First-principles data

## Li6PO5I [#216], +3% biaxial strain in the (001) plane
MS0 results
mean electron effective mass: 0.52 electron masses

## LuVNO [#123]
DFT-r2SCAN results
mean electron effective mass: 0.31 electron masses

## M-type LuTaO4, -1% biaxial strain in the (100) plane
DFT-HSE06 results
mean electron effective mass: 1.41 electron masses

## C10H6B2F4N4 [#12], at 2 GPa
r2SCAN+D3(BJ) results
mean electron effective mass: 3.45 electron masses

## 10H-ZnS, +2.25% shear strain between [11-20] and [1-100]
DFT-r2SCAN results
mean electron effective mass: 0.20 electron masses
experiment: unstrained ZnS (hexagonal (C6v)): electron mass 0.28 m_e (single crystal)

## C6H8N10O10 [#2], +0.5% biaxial strain in the (001) plane
r2SCAN+D3(BJ) results
remark: doubtful: the cell may not be fully relaxed
mean electron effective mass: 4.25 electron masses

## potassium palladium sulfide K2PdS2 [#36]
OFR2 results
mean electron effective mass: 0.80 electron masses

## C6H11NSe5 [#1]
r2SCAN+D3(BJ) results
remark: doubtful
mean electron effective mass: 2.40 electron masses

## PbZn7O8 [P3m1]
DFT (LDA) results
mean electron effective mass: 0.63 electron masses

## AgAlGeO4 [I-4], -1.2% biaxial strain in the (001) plane
HLE17 results
mean electron effective mass: 0.63 electron masses

## SbCl5 [#14], at 3 GPa
HSE06+D3(BJ) results
remark: doubtful
mean electron effective mass: 2.19 electron masses

## Be3Zn3Se4Te2 [#156]
DFT-r2SCAN results
mean electron effective mass: 0.20 electron masses

## RbAlP [C2/m], +1.6% uniaxial strain along [010], other dimensions held
DFT-r2SCAN results
mean electron effective mass: 0.48 electron masses

## C7H6FN3O4S2 [#1], -1.2% biaxial strain in the (001) plane
optB88-vdW results
remark: doubtful
mean electron effective mass: 6.78 electron masses

## LaCuOS [P4/nmm], on the lattice of LaCuOSe
DFT-PBEsol results
mean electron effective mass: 0.66 electron masses

## r-BN [#160], +1.5% shear strain between [1-100] and [11-20]
SCAN results
mean electron effective mass: 0.49 electron masses